* Ho2MoC2 (space group P42/mnm), (001) surface: r2SCAN adsorption energy of H by r2SCAN -1.23 eV, adsorption energy of OH by r2SCAN -2.884 eV, adsorption energy of H less that of OH by r2SCAN 1.65 eV
* zinc-blende GaSb (space group F-43m): r2SCAN bulk modulus 53 GPa [experimental value: bulk modulus 56.1 GPa (4-coordinated)]
* hexagonal HoNiAl(21-31) surface (space group No. 189), non-spin-polarized: r2SCAN surface energy 1.57 J/m²
* monoclinic Ni2Co3O8(2 0 -1) surface (space group No. 12): r2SCAN work function 5.14 eV
* β-MgPd3 (space group No. 221): r2SCAN net moment 0.00 μB per atom
* CaMg2Pt (space group Cmcm): r²SCAN+rVV10 net moment 0.00 μB per atom
* triclinic Mn23SnF48 (space group No. 1): r²SCAN+U energy of formation -2.92 eV per atom
* orthorhombic ErMoC2 (space group No. 62): r2SCAN bulk modulus 213 GPa
* GaS2 (space group P-1): HSE06+D3 energy of formation -0.56 eV per atom
* monoclinic Pd9Te4(0 0 1) surface (space group No. 14): r2SCAN work function 4.68 eV
* Cd2SnO4 (space group R-3): the study of doping limits (r²SCAN, against HSE06's band edges) n-type doping limit below the conduction-band bottom -0.99 eV, p-type doping limit above the valence-band top 1.80 eV
* rhombohedral AgMg8Al15O32 (space group No. 166): r2SCAN bulk modulus 195 GPa
* orthorhombic LiCaN (space group No. 62): HSE06 calculated band gap 2.41 eV
* orthorhombic TaSn2 (space group No. 70): LDA net moment 0.00 μB per atom
* tetragonal Li2BaTa2O7 (space group No. 139): HSE06 calculated band gap 3.70 eV
* monoclinic NaGaGe2O6 (space group No. 15): HSE06 net moment 0.00 μB per atom
* matlockite-type strontium fluoride chloride (space group No. 129), hydrogen in an interstitial position: r²SCAN+rVV10, against HSE06's band edges defect's deepest level, from the nearer band edge 2.91 eV, defect's donor level, below the conduction-band bottom 2.91 eV, defect's acceptor level, above the valence-band top 4.52 eV, formation energy of interstitial H⁺ at the valence-band top -1.14 eV
* monoclinic TiSeS(0 0 1) surface (space group No. 11): r²SCAN+D4 surface energy 0.14 J/m²
* tetragonal Mn4Co3 (space group No. 139): r2SCAN spin polarisation of the current, negative for the minority spin 0.00 %, lowest plasma frequency of any direction 1.27 eV, highest plasma frequency of any direction 2.29 eV, resistivity times mean free path 29.5 10⁻¹⁶ Ω m², resistivity times mean free path, along the best axis 22.2 10⁻¹⁶ Ω m², resistivity times mean free path, along the worst axis 84.6 10⁻¹⁶ Ω m²
* gamma-TiAl (space group P4/mmm), (101) surface: PBEsol surface energy 1.90 J/m²
* orthorhombic NdNi2Si (space group No. 63): r2SCAN (remark: −0.86 eV on another face) adsorption energy of H by r2SCAN -0.633 eV
* rhombohedral CrMn4Co10Si5 (space group No. 166): r2SCAN volume 10.9 Å³ per atom
* cubic TiMoTc2 (space group No. 225): r2SCAN net moment 0.00 μB per atom
* rhombohedral CaLa2SnO6 (space group No. 148): G0W0 from r²SCAN (with r²SCAN's spin-orbit coupling added) calculated least direct gap by G0W0 with spin-orbit coupling 7.06 eV, calculated excess of the least direct gap over the band gap by G0W0 with spin-orbit coupling 0.33 eV
* Hf7RuO16 (space group R-3m): r²SCAN0 density 10.48 g/cm³
* triclinic Bi7MnV8O32 (space group No. 1): r2SCAN energy of formation -2.11 eV per atom
* monoclinic Gd(SH)S (space group No. 11): r²SCAN+rVV10 volume 19.4 Å³ per atom
* orthorhombic Cs10BiAsS8Cl4(0 1 0) surface (space group No. 44): r2SCAN surface energy 0.16 J/m²
* Zr2Ni3Al5 (space group Cmc21): r2SCAN mean energy of a set of vacancies 1.86 eV
* cubic CoSbTe (space group No. 198): r²SCAN+rVV10 energy of formation -0.16 eV per atom
* triclinic lead(II) pyrophosphate (Pb2P2O7) (space group No. 2): HSE06, of the electrons alone, at long wavelengths birefringence 0.029, refractive index 1.833
* Hf2Rh5Ga (space group Pbam), (201) surface: r2SCAN adsorption energy of H2O by r2SCAN -0.96 eV, adsorption energy of NH3 by r2SCAN -1.25 eV, adsorption energy of H2O less that of NH3 by r2SCAN 0.286 eV